[SevenNet-0 (machine-learned potential)] Ni3In (P63/mmc), Pb substituting for In, 1 in 6: substitution energy = 0.8 eV
[DFT-PBEsol] Sn₂Sr (No. 164), As dopant on a Sn site (As_Sn), 1 of 18 replaced: substitution energy = 0.2 eV
[DFT-r2SCAN] Ba3Si2As4 (C2/c), P substituting for As (next to 2 Si), 1 in 16: substitution energy = 0.0 eV
[DFT-PBEsol] MgVO3 (Cmcm), Sb substituting for Mg, 1 in 6: substitution energy = 5.6 eV
[BLYP] GaGeLaRh₂ (No. 107), In dopant on a Ga site (In_Ga), 1 of 5 replaced (remark: doubtful: it includes the strain energy of another functional's geometry): substitution energy = 0.9 eV
[DFT-HSE06] fluorite-type CoSi₂ (No. 225), Ir dopant on a Si site (Ir_Si), 1 of 32 replaced (remark: doubtful): substitution energy = 1.1 eV
[DFT-PBEsol] A15 AuV₃, Ta dopant on an Au site (Ta_Au), 1 of 8 replaced: substitution energy = 0.1 eV
[PET-OMat-S+D3(BJ) (machine-learned potential)] Cl₆CrNaRb₂ (No. 225), Zn dopant on a Cr site (Zn_Cr), 1 of 4 replaced (remark: doubtful): substitution energy = 1.3 eV
[r2SCAN+SOC] HfPdIn (P31m), Sn substituting for In, 1 in 9 (remark: doubtful: it includes the strain energy of another functional's geometry): substitution energy = 0.0 eV
[AM05] M'-type O₄TaY, Sn dopant on a Ta site (Sn_Ta), 1 of 4 replaced (remark: doubtful: it includes the strain energy of another functional's geometry): substitution energy = 6.7 eV
[DFT-PBEsol] BiMg₂O₆Rh (No. 146), Pt dopant on a Rh site (Pt_Rh), 1 of 4 replaced: substitution energy = 0.7 eV
[PET-MAD-S 1.6 (machine-learned potential)] Mg4Pt2InAl (P-6m2), Zn substituting for In, 1 in 4: substitution energy = -0.1 eV
[DFT-PBEsol] Co₉MoTa₂ (No. 123), Fe dopant on a Co site (Fe_Co) (site 3 of 4), 1 of 36 replaced: substitution energy = 0.3 eV
[DFT-HSE06] CsGaSe₂ (No. 15), Si dopant on a Ga site (Si_Ga), 1 of 8 replaced (remark: doubtful: it includes the strain energy of another functional's geometry): substitution energy = 2.1 eV
[r2SCAN+SOC] Al₈CuRhTi₂ (No. 123), Hg dopant on an Al site (Hg_Al) (next to 5 Al, 2 Rh and 2 Ti), 1 of 16 replaced (remark: doubtful: it includes the strain energy of another functional's geometry): substitution energy = 0.4 eV
[DFT-PBEsol] O₆WY₂ (No. 136), Sr dopant on an Y site (Sr_Y), 1 of 8 replaced (remark: doubtful): substitution energy = 4.1 eV